Simulation summary

According to optB88-vdW//rev-vdW-DF2, the reaction CH3* → CH2* + H* on Si-terminated TiSi(210) (axes b < c < a) (remark: not checked against measurements) has a reaction energy (each species adsorbed separately) of 0.01 eV.
According to RPBE//rev-vdW-DF2, atomic H on H-precovered Ru(0001) (10.1 H/nm²) (1.59 nm² cell) (remark: the same calculation in rev-vdW-DF2 missed its lab check on clean surfaces; the search may have missed a lower arrangement of the layer; the clean surface's cell may differ in width) has a change in adsorption energy from the clean surface (positive if weaker) of 0.09 eV.
At the DFT-PBEsol level, the (105)[010] symmetric tilt grain boundary in C11b WSi2 (remark: not checked against measurements) shows a grain boundary energy of 1.774 J/m².
According to scalar-relativistic Hartree-Fock, an isolated pair of neutral As and Bi atoms (lowest electronic state found, spin-unrestricted) (remark: unlike r2SCAN's) has a net number of unpaired spins (0.5 Å apart) of 4 and a net number of unpaired spins (0.6 Å apart) of 4.
According to r2SCAN ΔSCF, an O atom (neighbours Ga at 1.85 Å (which has 4 O), Zn at 2.01 Å (4 O), Ga at 2.09 Å (5 O), Zn at 2.21 Å (5 O); 3.75 Å from the defect) at an O vacancy (charge 0; the missing O was bonded to 2 In and 1 Zn; nearest metals In at 1.8 Å, In at 1.8 Å, Zn at 2.9 Å, Zn at 3.4 Å and Ga at 3.6 Å) in InGaZnO4 (amorphous) (remark: not checked against measurements; a learned potential made the glass) has a core-level O 1s binding-energy shift (relative to its element's mean in the defect-free film) of 0.11 eV.
According to r2SCAN-D4/SMD//B3LYP-D4 with 12 explicit outer waters, [In(H2O)6]³⁺ + NH2OH ⇌ [In(NH2OH)(H2O)5]³⁺ + H2O in water (ligand, in any protonation state: hydroxylamine) (remark: the same calculation in ωB97M-V/SMD missed its lab check; the method's mean absolute error on like measurements is 1.9 log units) has a log10 of the binding constant at 25 °C of 3.9.
At the B2GP-PLYP-D3(BJ)//ωB97X-D3(BJ) level, the gas-phase dissociation ZrCpH3 → ZrCpH2 + H (remark: not checked against measurements) shows a bond dissociation energy at 0 K of 3.04 eV.
At the ωB97M-V//ωB97X-D3(BJ) level, the gas-phase dissociation SeH(vinyl)⁺ → SeH⁺ + C2H3 (remark: not checked against measurements) shows a dissociation energy at 0 K of 4.30 eV.
According to r2SCAN ΔSCF on r2SCAN+rVV10 geometries, a C atom (bonded to 2 O and C) of intact adsorbed acetic acid on hydroxyl-covered monoclinic ZrO2(-111) with a bridging OH density of 4.5 × 10¹⁴ cm⁻² (coverage 0.75 per nm²) (remark: its lab check passed, but had no case like this; at best metastable, as a reacted form is lower; a bond of the surface opens; less sure, as electrons probably drifted into a level that the hole pulls down) has a core-level C 1s binding energy (from the vacuum level of the adsorbate-free surface, calibrated to one measured line) of 293.76 eV.
At the ωB97M-V//ωB97X-D3(BJ) level, gaseous [GaBr3]2 (name: gallium tribromide dimer) shows a change in the cation's energy on relaxing from the neutral's geometry of -1.19 eV and a change in the anion's energy on relaxing from the neutral's geometry (the anion is rearranged) of -1.48 eV.
At the r2SCAN on HSE06 geometries level, substitutional carbon on the oxygen site in HfO2 (Pca21, #29) (charge +1, spin 1/2, on the O site with 4 Hf at a mean 2.18 Å, about C1 symmetry, nucleus: Hf with 7 O at 2.04 to 2.25 Å, 4.52 Å from the atom with the most spin) (remark: the electron may be partly the host's own; the isotropic part lacks core polarization) shows an isotropic ¹⁷⁷Hf hyperfine coupling a of 13.4 MHz and an axial ¹⁷⁷Hf hyperfine coupling b (A∥ = a + 2b) of 1.02 MHz.
According to r2SCAN ΔSCF on r2SCAN+rVV10 geometries, a C atom (in C5H7O2; bonded to O and 2 C; one of 2 alike) of reacted acetylacetone (enol) (split into C5H7O2 (on Si) and H (on O)) on dried amorphous SiO2, with strained, exposed Si and 1.4 free OH per nm² (coverage 0.69 per nm²) (remark: not checked against measurements; one small patch, and a learned potential made the glass; the surface is metastable, as it has a lower form; other products may be lower) has an initial-state part of the C 1s shift (relative to C bonded to O and 2 C in gaseous Hacac, 1.25, 1.43 and 1.50 Å from its heavy neighbours) of 1.77 eV.
According to DFT-HSE06, an O vacancy (charge +1; the missing O was bonded to 3 Ga and 1 Zn; nearest metals Ga at 1.7 Å, Ga at 2.0 Å, Ga at 2.4 Å, Zn at 2.6 Å and Ga at 3.6 Å) in amorphous indium gallium zinc oxide with an atomic ratio of In:Ga:Zn = 1:4:1 (remark: not checked against measurements; a learned potential made the glass) has an energy relative to the mean of the two neighbouring charge states (positive if this form is never stable) of 0.93 eV.
At the a collision-limit estimate on CCSD(T)//PBE0-D3(BJ) level, the gas-phase reaction Ti(SH)4 → Ti(SH)3 + SH (remark: not checked against measurements) shows a log10 of an upper bound on the high-pressure rate constant in s⁻¹ (200 °C) of -14.9, a log10 of an upper bound on the high-pressure rate constant in s⁻¹ (300 °C) of -9.0 and a log10 of an upper bound on the high-pressure rate constant in s⁻¹ (400 °C) of -4.9.
At the DFT-r2SCAN level, interstitial sodium in ZrHfO4 (P-1, #2) (an ordered alloy) shows a Bader charge of the Na atom (defect charge +1) of 0.82 e.
According to ωB97M-V//ωB97X-D3(BJ), gaseous InCl(NEt2)⁺ (cation of: chloro(diethylamido)indium) (remark: the ion is at best metastable) has a ground-state spin multiplicity of 1.